Simulation summary

Within r2SCAN with HSE06 band edges, Mg on Al's site in GaAl3N4 [Cm] (site 2a at 0.75 0 0.08) (remark: further charges may be stable) is found to have a transition level ε(0/−) measured from the VBM of 0.86 eV and a transition level ε(0/−) measured down from the CBM of 4.03 eV. Within r2SCAN, the (102) surface plane of CuHg2BS4 [I-4] (terminated by 2 S over CuHg2BS, from the bulk band edges) is found to have an electron affinity χ of 5.0 eV.